Simulation summary

AlGa<sub>2</sub>N<sub>3</sub> (Imm2, #44) was studied in HSE06, where its highest principal lattice thermal conductivity at 300 K from the Peierls–Boltzmann equation with the HSE06 hybrid functional equals 152.21 W/(m K) and its HSE06 gain in phonon thermal conductivity at 300 K on removing isotope scattering equals 8.0 %.
CdS<sub>5</sub>Zn<sub>4</sub> (I-4, #82) (temperature: 300) was studied in HSE06, where its highest principal lattice thermal conductivity at 300 K from the Peierls–Boltzmann equation with the HSE06 hybrid functional equals 15.76 W/(m K), its average isotopically pure lattice thermal conductivity at 300 K (BTE, HSE06) equals 16.21 W/(m K), its proportion of heat-carrying phonon scattering due to 4-phonon interactions at 300 K (Peierls-Boltzmann equation, HSE06 hybrid functional) equals 14.3 %, its MFP below which phonons contribute 50% of κ<sub>lat</sub> at 300 K (HSE06, BTE) equals 300.9 nm, its κ<sub>L</sub> along a at 300 K (HSE06, BTE) equals 15.76 W/(m K) and its HSE06-BTE κ<sub>l</sub> ∥ b at 300 K equals 15.76 W/(m K).